DFT results

Within r²SCAN ΔSCF, the Se–Te complex (Se_Si–Te_Si) in c-Si (charge 0, atom: Se with 3 Si at 2.43 Å, part of the defect) (remark: such values missed their lab check, which had only other elements; one k-point can split like atoms by about 0.3 eV) is found to have a Se 3d initial-state CLS vs. Se_Si (q = 0) of -0.93 eV.
the reaction Co(tmeda)Cl2* → Co(tmeda)Cl* + Cl* on Si-terminated CoSi2(111) precovered with 2.7 N(CH3)2 per nm² (1.49 nm² cell, tmeda: tetramethylethylenediamine) was studied in harmonic transition-state theory on rev-vdW-DF2 (remark: this method missed its lab check on clean surfaces' barriers; a bond is so stretched that an adsorbate may be little more than its pieces; includes a transfer of charge that depends on the cell, and is probably overstated; only an estimate, as no saddle converged; may be too fast, as any rise to the separated fragments isn't counted), where its log10 of the rate constant of the forward reaction in s⁻¹ at 200 °C equals 10.3, its log10 of the rate constant of the forward reaction in s⁻¹ at 300 °C equals 10.5 and its log10 of the rate constant of the forward reaction in s⁻¹ at 400 °C equals 10.7.
An O atom (neighbours Ga at 1.86 Å (which has 4 O), Ga at 1.91 Å (5 O), Zn at 1.94 Å (4 O)) in amorphous Ga-Zn oxide (Ga:Zn = 1:2) (defect-free, quenched sample 6) was studied in r2SCAN (remark: not checked against measurements; a learned potential made the glass), where its initial-state O 1s binding energy relative to the average for oxygen in the defect-free film equals 0.01 eV.
Within LAK on r²SCAN geometries, an O atom (bonded to 2 In and 2 Zn; 3.42 Å from the defect) at an O vacancy holding two H (charge 0; as two H on metals; the missing O was bonded to 3 In and 1 Ga; nearest metals Ga at 1.9 Å, In at 2.3 Å, In at 2.4 Å, In at 2.8 Å and Zn at 3.3 Å) in amorphous InGaZnO4 with a low mass density of 5.53 g cm⁻³ (remark: such values missed their lab check; a learned potential made the glass; includes a lasting rearrangement of the glass) is found to have a ¹⁷O C_Q of 2.50 MHz.
Within HSE06, Si on Ga's site next to interstitial N in wurtzite GaN (P63mc) (in its lowest form at each charge) (remark: not checked against measurements) is found to have a ΔEf (q = 0) at a hydrostatic volume change ΔV/V0 = -1.5% of 125 meV, a ΔEf (q = 0) at a hydrostatic volume change ΔV/V0 = +1.5% of -121 meV, an E_form(ε_biax = -2%) − E_form(ε_biax = 0), (001) plane, q = 0 of 54 meV, an E_form(ε_biax = +2%) − E_form(ε_biax = 0), (001) plane, q = 0 of -246 meV, a strain-induced shift in formation energy for the lowest-energy defect orientation, uniaxial stress along [100], -1% strain, q = 0 of -29 meV and a strain-induced shift in formation energy for the lowest-energy defect orientation, uniaxial stress along [100], +1% strain, q = 0 of -70 meV.
Within PBEsol, the band of the Si-O stretch of OH bonded to Si (mixed with the motion of the slab's own bonds; the higher in wavenumber of 2 such; 2 modes per cell) at the reacting site after the step O-H* + SiMe3(NC4H8) → O-SiMe2(NC4H8)* + CH4 on (101)-oriented alpha-cristobalite SiO2 with 4.9 Q3 Si-OH surface sites per nm² (1.6 nm² cell) (remark: such values missed their lab check in r2SCAN+rVV10; the product may have lower forms) is found to have an intensity-weighted mean harmonic frequency of 964 1/cm.
Within PBEsol on r²SCAN geometries, H on O's site (2.0 Å into the amorphous SiO2 from the electrode's outer plane; nearest its centre are H at 0.0 Å, Si at 1.5 Å and Ti at 2.1 Å) in a stack of amorphous SiO2 between TiN(001) electrodes with 1.7 more O per nm² (remark: atoms' shifts narrowly missed their lab check; one small model of the interface) is found to have a change in initial-state N 1s binding energy caused by the defect at one atom 2.7 Å from its centre of 0.20 eV, a change in initial-state N 1s binding energy caused by the defect at one atom 2.8 Å from its centre of 0.09 eV, a change in initial-state O 1s binding energy caused by the defect at one atom 2.8 Å from its centre of -0.22 eV, a change in initial-state Si 2p binding energy caused by the defect at one atom 2.9 Å from its centre of -0.73 eV, a change in initial-state O 1s binding energy caused by the defect at one atom 2.9 Å from its centre of -0.07 eV and a change in initial-state N 1s binding energy caused by the defect at one atom 2.9 Å from its centre of -0.06 eV.
Within B3LYP-D4/C-PCM, the third transition state in the aqueous cleavage of the Si-N bond of SiH(OH)2-NHSiH3 (a cluster model of silicon nitride) by HF2⁻ with NH4⁺ (3 further explicit waters, etchant at 1 mol/L, its parts already together, associative path; at this point: Si-N breaks) is found to have a distance between the central Si and the leaving N of 2.458 Å and a modulus of the imaginary frequency ωi of 132 1/cm.
CH4 adsorbed on bare GaP(110) (coverage 0.80 per nm², intact) was studied in r²SCAN+rVV10, where its min. nonbonded d(H···Ga), H in adsorbate, Ga in surface equals 2.59 Å and its largest change in d(C–H) from the free to the adsorbed molecule equals 0.008 Å.
Within r²SCAN+rVV10, a shorted capacitor of tetragonal (P4mm) PbTiO3 (001) between Ni-ended NiAl(001) electrodes (16 cation planes thick, ending in TiO2 below and PbO above, CsCl-type NiAl strained to fit the film, abrupt single-domain model, polarized away from the top interface) (remark: not checked against measurements; carriers spilled into the film in r2SCAN+rVV10, so barriers and fields reflect a pinned band edge, not the interface) is found to have a zero-field P⊥ of the film-center structure of 61.4 μC cm⁻² and an electric flux density at the center of the film of 58.7 μC cm⁻².
La-site Cr in hexagonal La2O3 (charge +1, spin 1, about C3v symmetry, nucleus: Cr with 4 O at 1.77 to 1.82 Å, part of the defect and with the most spin) was studied in DD-PBE0 on HSE06 geometries, where its Voronoi spin population of the atom equals 1.882 electrons.
the gas-phase ligand exchange SnH3Cl + BH3 → SnH4 + BH2Cl was studied in PBE0-D3(BJ)//ωB97X-D3(BJ) (remark: not checked against measurements), where its enthalpy change of the reaction at 298 K equals -19.1 kJ/mol.